[r2SCAN] Sr2BiNbO6 (R-3), lattice fixed to that of Ba2BiNbO6 (remark: without LO-TO splitting): highest-frequency Γ mode without LO–TO splitting = 696 cm^-1
[r2SCAN+D3(BJ)] gamma-InSe (R3m) (remark: without LO-TO splitting): highest-frequency Γ mode without LO–TO splitting = 228 cm^-1; vs observed: highest zone-centre phonon 225 cm⁻¹ (γ (3R), single crystal, A1 nonpolar mode, Raman scattering)
[r2SCAN+D3(BJ)] Bi2OSe2 (C2/m), lattice fixed to that of Bi2OS2 (remark: without LO-TO splitting): highest-frequency Γ mode without LO–TO splitting = 566 cm^-1
[PBEsol] AuCuSi (F-43m) (remark: without LO-TO splitting): highest-frequency Γ mode without LO–TO splitting = 292 cm^-1
[PET-OMAD-S (machine-learned potential)] fluorite-type PtSn2 (Fm-3m), biaxially strained by -1.2% in the (110) plane (remark: without LO-TO splitting): highest-frequency Γ mode without LO–TO splitting = 148 cm^-1
[HSE06] AuGeTe4 (C2/m) (remark: without LO-TO splitting): highest-frequency Γ mode without LO–TO splitting = 172 cm^-1
[rVV10] Sn2TiS3Se3 (P3m1) (remark: without LO-TO splitting): highest-frequency Γ mode without LO–TO splitting = 317 cm^-1
[r2SCAN] AlAgZn (P-6m2) (remark: without LO-TO splitting): highest-frequency Γ mode without LO–TO splitting = 187 cm^-1